DFT results

amorphous In-La oxide (In:La = 5:1) / DD-PBE0 (remark: a learned potential made the glass; not checked against measurements) / electronic dielectric constant ε∞ 4.08
elementary step SiH₄(ad) → SiH₃(ad) + H(ad) on acac-modified Ir(211) (ligand density 1.6 nm⁻²), 1.82 nm² cell, acac: acetylacetonate / RPBE//rev-vdW-DF2 (remark: a bond is so stretched that an adsorbate may be little more than its pieces; the layer rearranges into a higher form than its reference, and a lower one may exist; an adsorbed state may be short-lived; the layer has a lower arrangement that the search missed; counts from the reactant's rearranged layer; the search may have missed a lower arrangement of the layer; the saddle is mainly another motion than the bond's breaking; further bonds break past the saddle) / reverse activation energy relative to the separately adsorbed products 3.63 eV
Al(CH₃)₂Cl* → Al(CH₃)₂* + Cl* on F-precovered, Al-terminated Al₃Ti(110) (15.0 F/nm²), lateral cell area: 1.4 nm² / harmonic transition-state theory on r2SCAN+rVV10//rev-vdW-DF2 (remark: the same calculation in rev-vdW-DF2 missed its lab check on clean surfaces' barriers; the surface itself rearranges; the layer rearranges into a higher form than its reference, and a lower one may exist; the layer has a lower arrangement that the search missed; may include a further rebuilding of the surface; only an estimate, as no saddle converged; may be too fast, as any rise to the separated fragments isn't counted) / log10 of the forward rate coefficient in s⁻¹ at 200 °C 12.4 / log10 of the forward rate coefficient in s⁻¹ at 300 °C 12.4 / log10 of the forward rate coefficient in s⁻¹ at 400 °C 12.4
2H-AlN, platinum-on-aluminum substitution, charge +1, spin 1, about C3v symmetry, nucleus: Al with 4 N at 1.87 to 1.91 Å, 2.99 Å from the atom with the most spin, mean of 3 alike / DD-PBE0 on HSE06 geometries / N↑ − N↓ in the atom's Voronoi cell 0.002 electrons
HCl-modified Ge(100) (4.7 HCl nm⁻² added to the bare p(2×2) buckled-dimer surface), recoil ejection of H from the surface, single recoil event of 3.377 eV, H knocked outward at 0° to the surface normal, starting 0.50 Å below the highest atom, 1 H-Ge bond to the substrate, 1.28 nm² supercell at 0 K / r2SCAN molecular dynamics / local magnetic moment in the atomic spheres of the H at 2.26 fs 0.00 Bohr magnetons / local magnetic moment in the atomic spheres of the H at 5.41 fs 0.25 Bohr magnetons / local magnetic moment in the atomic spheres of the H at 10.36 fs 0.34 Bohr magnetons / local magnetic moment in the atomic spheres of the H at 17.68 fs 0.37 Bohr magnetons
cubic Ni₃Si [Pm3̄m], tungsten-on-silicon substitution, Δμi ≤ 0 and vacancy E_f ≥ 0 as the only bounds on the rich limits, no limits from other compounds / PBEsol on r2SCAN geometries (remark: not checked against measurements) / solution energy of W under Ni-rich conditions, relative to bulk W -0.32 eV / solution energy of W under Si-rich conditions, relative to bulk W 1.80 eV
α-cristobalite SiO2(101) with 4.9 single silanols per nm², band of the Hf-O stretch of OH bonded to Hf and Zr (mixed with the skeletal bend at Zr bonded to three Cl and two O; one mode per cell) at the reacting site after the step Hf-O-H* + ZrCl4 → Hf-O-ZrCl3* + HCl (earlier: HfCl4 binds at O-H and loses Cl as HCl, then H2O replaces the grafted group's Cl with OH, releasing HCl (three times)), 1.6 nm² cell / r2SCAN+rVV10 (remark: the product may have lower forms) / average bond length for the stretching mode 2.067 Å / longitudinal Cartesian force constant between the bonded atoms 10.7 eV/Å² / fraction of the band's vibrational character from the assigned motion 30 %
SiCO glass without hydrogen (carbon content 9 at.%, represented by Si₄₂C₁₀O₆₄), reaction Si-C + CH3OH → Si-OCH3 + H-C of one molecule with one Si-C bond, for one 1.97 Å bond taken because it yields a low product, the attacked Si being bonded to 3 O and 1 C and the leaving C to 4 Si, with angles of 100°, 110° and 111° to that bond / r2SCAN+rVV10 (remark: the glass is a bond-switching model; other bonds change too; the highest of 3 saddles; the H passes by way of another atom; a higher saddle may lie on the way) / ZPE(TS) − ZPE(free gas) − ZPE(empty glass) 0.00 eV